Within r²SCAN+rVV10, Tl3YPu2Se6 (C2/m) is found to have a normalized first moment of the occupied Pu 5f projected density of states about the VBM of -0.57 eV, a Se 4p orbital occupancy per atom of 4.5 and a normalized first moment of the occupied Se 4p projected density of states about the VBM of -2.45 eV.
Ta4Ge2C (Pbam) was studied in DFT-r2SCAN, where its imaginary dielectric function ε_2 (interband only) at 0.5 eV equals 42, its imaginary dielectric function ε_2 (interband only) at 0.75 eV equals 32, its imaginary dielectric function ε_2 (interband only) at 1 eV equals 28, its imaginary dielectric function ε_2 (interband only) at 1.25 eV equals 26, its imaginary dielectric function ε_2 (interband only) at 1.5 eV equals 23 and its imaginary dielectric function ε_2 (interband only) at 2 eV equals 21.
Within DFT-r2SCAN, Y3P2Se (I4/mmm) is found to have an electronic density of states at the Fermi level N(E_F) of 0.25 per eV per atom.
La3Co2O9 (Cc) was studied in r²SCAN+U, where its formation energy from the elements equals -2.42 eV atom⁻¹.